Compound; Symmetry; Method; Remark; Energy of mixing from GeBiSe3 and GeSbSe3 in the R-3 structure [meV/atom]
Ge2BiSbSe6; R3; DFT (LDA); doubtful: it includes the strain energy of another functional's geometry; 0.027